Computed values

| Compound | Space group | Case | Theory | Remark | Result |
|---|---|---|---|---|---|
| RbTe2Se6 | R-3m | at 3 GPa | r2SCAN+D3(BJ) | - | density of states within about 0.4 eV of the Fermi energy 0.436 states/eV per atom |
| ZrTiV4Si12 | P2 | applied [100]–[010] shear of +1.5% | vdW-DF-cx | - | density of states within about 0.4 eV of the Fermi energy 0.369 states/eV per atom; energy relative to the unstrained structure 1.092 meV/atom; shear stress σs 1.737 GPa |
| La4Pt3O10 | I4/mmm | - | DFT (PBE) | doubtful | density of states within about 0.4 eV of the Fermi energy 0.142 states/eV per atom |
| fcc cobalt | - | - | DFT (PBEsol) | doubtful | density of states within about 0.4 eV of the Fermi energy 2.179 states/eV per atom |
| Pb3ZrNb2O9 | P4/mmm | +2% biaxial strain in the (001) plane, other dimensions held | r2SCAN meta-GGA | - | density of states within about 0.4 eV of the Fermi energy 0.310 states/eV per atom; ⟨σ∥⟩ (tension positive) 7.951 GPa |
| ZrMoN2 | P3m1 | - | DFT (PBEsol) | - | density of states within about 0.4 eV of the Fermi energy 0.404 states/eV per atom |
| WRe2SnTe8 | Pm | pressurized to 4 GPa | r2SCAN meta-GGA | - | density of states within about 0.4 eV of the Fermi energy 0.563 states/eV per atom |
| Hf5C5O2 | C2/m | fixed Hf5N5O2 cell | DFT (PBEsol) | - | density of states within about 0.4 eV of the Fermi energy 0.227 states/eV per atom |
| Co5N8 | F-43m | - | optB88-vdW | - | density of states within about 0.4 eV of the Fermi energy 0.635 states/eV per atom; spin polarization ratio near the Fermi energy 1.15 %; maximum site-projected spin moment 0.161 Bohr magnetons |
| KCo2Hg9 | P6/mmm | +2% uniaxial strain along [1-100] | DFT (PBEsol) | - | density of states within about 0.4 eV of the Fermi energy 0.720 states/eV per atom; spin polarization ratio near the Fermi energy -56.34 %; maximum site-projected spin moment 1.366 Bohr magnetons |
| NbMn2Al | Fm-3m | NM calculation | DFT-LDA | - | density of states within about 0.4 eV of the Fermi energy 1.328 states/eV per atom |
| HfAl | Pmma | - | DFT (PBE) | - | density of states within about 0.4 eV of the Fermi energy 0.720 states/eV per atom |
| KZn13 | Fm-3c | - | DFT (PBEsol) | - | density of states within about 0.4 eV of the Fermi energy 0.174 states/eV per atom |
| AuSb2GaTe5 | P-3m1 | applied [0001]–[1-100] shear of +4.5% | DFT-LDA | - | density of states within about 0.4 eV of the Fermi energy 0.474 states/eV per atom |
| Bi5SbAs6 | Cm | on the lattice of Sn5SbAs6 | DFT-LDA | - | density of states within about 0.4 eV of the Fermi energy 0.267 states/eV per atom |
| Ga6N3P2As | P3m1 | (0001) plane strained biaxially by +2.4%, remaining dimensions unchanged | DFT-LDA | - | density of states within about 0.4 eV of the Fermi energy 0.075 states/eV per atom |